Computed values

monoclinic CdCsAsSe$_3$ [P2$_1$/c, monoclinic] was studied in r2SCAN+rVV10, where its Cs 5p orbital occupancy per atom equals 6.0, its occupied Cs 5p band centre relative to the VBM equals -7.89 eV, its Cd 4d orbital occupancy per atom equals 10, its occupied Cd 4d band centre relative to the VBM equals -7.81 eV, its As 4s orbital occupancy per atom equals 1.8 and its occupied As 4s band centre relative to the VBM equals -10.40 eV. Within DFT (r2SCAN), monoclinic Ni$_3$ScAs$_2$ [C2/m, monoclinic] is found to have a Sc 3d orbital occupancy per atom of 2.0, an E$_F$-referenced center of mass of the occupied Sc 3d partial DOS of -2.65 eV, a Ni 3d orbital occupancy per atom of 8.9, an E$_F$-referenced center of mass of the occupied Ni 3d partial DOS of -2.24 eV, an As 4s orbital occupancy per atom of 1.6 and an E$_F$-referenced center of mass of the occupied As 4s partial DOS of -12.64 eV. Within DFT (r2SCAN), tetragonal Pd$_4$P [I4$_1$/a, tetragonal] is found to have a Pd 4d orbital occupancy per atom of 9.2, an E$_F$-referenced center of mass of the occupied Pd 4d partial DOS of -3.00 eV, a P 3p orbital occupancy per atom of 3.3 and an E$_F$-referenced center of mass of the occupied P 3p partial DOS of -5.80 eV. hexagonal Al$_3$ZnMg$_3$Ge$_2$ [P$\bar{6}$2m, hexagonal] was studied in DFT (r2SCAN), where its Ge 4p orbital occupancy per atom equals 3.7 and its E$_F$-referenced center of mass of the occupied Ge 4p partial DOS equals -3.41 eV. orthorhombic AlPtSr [Pbcm, orthorhombic] was studied in DFT (r2SCAN), where its Pt 5d orbital occupancy per atom equals 9.2, its E$_F$-referenced center of mass of the occupied Pt 5d partial DOS equals -3.54 eV, its Al 3p orbital occupancy per atom equals 2.4 and its E$_F$-referenced center of mass of the occupied Al 3p partial DOS equals -3.13 eV. tetragonal TcLaSiN [P4/nmm, tetragonal] was studied in DFT (r2SCAN), where its La 5d orbital occupancy per atom equals 1.6, its E$_F$-referenced center of mass of the occupied La 5d partial DOS equals -3.36 eV, its La 4f orbital occupancy per atom equals 0.2, its E$_F$-referenced center of mass of the occupied La 4f partial DOS equals -2.59 eV, its Tc 4d orbital occupancy per atom equals 6.2 and its E$_F$-referenced center of mass of the occupied Tc 4d partial DOS equals -2.51 eV. monoclinic Pt$_6$Rh$_2$V [C2/m, monoclinic] was studied in DFT (r2SCAN), where its V 3d orbital occupancy per atom equals 3.7, its E$_F$-referenced center of mass of the occupied V 3d partial DOS equals -2.53 eV, its Rh 4d orbital occupancy per atom equals 8.2, its E$_F$-referenced center of mass of the occupied Rh 4d partial DOS equals -2.82 eV, its Pt 5d orbital occupancy per atom equals 8.9 and its E$_F$-referenced center of mass of the occupied Pt 5d partial DOS equals -3.78 eV. monoclinic C$_{15}$H$_{12}$N$_2$O$_3$ [P2$_1$, monoclinic] was studied in r2SCAN+rVV10, where its C 2p orbital occupancy per atom equals 2.7, its occupied C 2p band centre relative to the VBM equals -4.42 eV, its H 1s orbital occupancy per atom equals 0.7, its occupied H 1s band centre relative to the VBM equals -4.67 eV, its O 2p orbital occupancy per atom equals 4.4 and its occupied O 2p band centre relative to the VBM equals -3.47 eV.